Calculated properties

Ca3In2Sn (space group Cmmm); DFT (LDA) (remark: doubtful); density of states within about 0.2 eV of the Fermi level: 0.366 states/eV per atom
V4FeW3 (space group Im-3m), [110], [001] shear strain component = +3.6%; TASK; density of states within about 0.2 eV of the Fermi level: 0.445 states/eV per atom
ScHf4Cu (space group P4/mmm); MS0; density of states within about 0.2 eV of the Fermi level: 1.089 states/eV per atom
ZnYScAl (space group F-43m); DFT (LDA); density of states within about 0.2 eV of the Fermi level: 0.630 states/eV per atom; mean Fermi velocity: 3.328 10⁵ m/s; shear modulus (Hill average): 44.56 GPa; Young's modulus (Hill average): 112.6 GPa; elastic constant C11: 106.7 GPa; elastic constant C12: 65.51 GPa
Hf2CP (space group P63/mmc); DFT-PBEsol; density of states within about 0.2 eV of the Fermi level: 0.418 states/eV per atom; shear modulus (Hill average): 132.1 GPa; Young's modulus (Hill average): 323.2 GPa; elastic constant C11: 324.2 GPa; elastic constant C12: 99.04 GPa; elastic constant C13: 134.3 GPa
ZrAgGa2 (space group P4/mmm); WC; density of states within about 0.2 eV of the Fermi level: 0.361 states/eV per atom; mean Fermi velocity: 6.201 10⁵ m/s
SnCd3SSe3 (space group R3m); PBEsol+D3(BJ); density of states within about 0.2 eV of the Fermi level: 0.135 states/eV per atom
TiIr2In (space group I4/mmm), constrained to the HfIr2In lattice; HISS; density of states within about 0.2 eV of the Fermi level: 0.218 states/eV per atom; mean Fermi velocity: 8.716 10⁵ m/s